Calculated properties

Pd3Au3In2 (Pmmm)
functional: PBEsol
arithmetic mean of the Voigt and Reuss shear moduli: 37.16 GPa
VRH-averaged elastic modulus E: 103.5 GPa
Poisson's ratio (Hill): 0.393
polycrystalline P-wave velocity: 3.848 km/s
isotropic aggregate VS: 1.616 km/s
Debye temperature derived from elastic moduli: 213.2 K

CdPbPSb (I212121)
functional: PET-OMat-S (machine-learned potential)
arithmetic mean of the Voigt and Reuss shear moduli: 13.28 GPa
VRH-averaged elastic modulus E: 35.70 GPa
Poisson's ratio (Hill): 0.344
polycrystalline P-wave velocity: 3.048 km/s
isotropic aggregate VS: 1.485 km/s
Debye temperature derived from elastic moduli: 155.5 K